Computed values

Calculations on Au5Ga2Ge2 (space group C2/m) with r2SCAN yield a lattice parameter a of 12.93 Å, a lattice parameter b of 3.799 Å, a unit cell dimension c of 8.642 Å, a density ρ of 11.92 g/cm3, an average distance from each atom to its closest neighbor of 2.563 Å and an interaxial angle β in the conventional cell of 123.5 deg.
Calculations on Zn substituting for In in InGaSb2 (space group I-42d) (1 in 8) with r2SCAN+rVV10 yield a calculated maximum gap around the Fermi energy of 0.384 eV and a calculated HOMO-LUMO gap of 0.000 eV. In the lab, undoped Ga0.5In0.5Sb (alloy, F-43m) shows a band gap of 0.34 eV.
Calculations on the (001) face of GaO (space group P41212, tetragonal) (11.2 Å film) with r2SCAN yield an average distance from each atom to its closest neighbor of 1.834 Å, a slab thickness d between the centres of the outermost atoms of 10.72 Å and a closest atom–atom distance of 1.774 Å.
With MACE-MPA-0 (machine-learned potential), we obtain for the (110) face of Pd2ZnIn (space group Fm-3m, cubic) (8.9 Å film) a γ_surf of 0.86 J/m^2.